Simulation summary

We ran r²SCAN on a B–F defect pair (B_Ga–F_i) in gallium nitride (charge 0, C1 but nearly Cs symmetry, local vibrational mode: the 5th highest of 7, in a phonon gap) and found that its fraction of the mode's kinetic energy on an N atom 1.62 Å from the defect's B (larger fraction of 2 such atoms) is 0.32, its kinetic energy distribution (KED) fraction for the more weakly contributing of 2 N atoms located 1.62 Å from the defect B is 0.30, its KE(defect B)/KE(mode) is 0.18 and its mode kinetic energy fraction on N at 1.63 Å from the defect's B is 0.03.

When an Al–Cu defect pair (Al_Zn–Cu_Zn) in zinc oxide (charge +1, Cs symmetry, local vibrational mode: the highest of 7, mainly a stretch of O-Al) is calculated with r²SCAN, the mode kinetic energy fraction on O at 1.77 Å from the defect's Al is 0.56, the KE(defect Al)/KE(mode) is 0.37 and the vibration angle of the defect's Al atom with respect to the c-axis is 0 deg.

When Mg on Hf's site next to N on O's site in HfO2 [Pca21] (charge +2, at a 3-fold site of O, C1 symmetry, local vibrational mode: the 2nd highest of 2, an asymmetric O-N-O stretch) is calculated with r²SCAN, the KE(defect N)/KE(mode) is 0.59, the mode kinetic energy fraction on O at 1.37 Å from the defect's N is 0.21 and the mode kinetic energy fraction on O at 1.35 Å from the defect's N is 0.14.

We ran r²SCAN on a C atom occupying an Al lattice site (C_Al) in aluminum nitride (charge +2, Cs symmetry, local vibrational mode: the 3rd highest of 3, mostly of atoms other than the defect's C) (remark: may lie within the host's longitudinal optical band) and found that its proportion of the vibrational mode's kinetic energy carried by an N neighbour 1.42 Å away from the C of the defect (greatest share of 3 such neighbours) is 0.32, its kinetic energy distribution (KED) fraction for the 2nd most contributing of 3 N atoms located 1.42 Å from the defect C is 0.31 and its kinetic energy distribution (KED) fraction for the 3rd most contributing of 3 N atoms located 1.42 Å from the defect C is 0.31.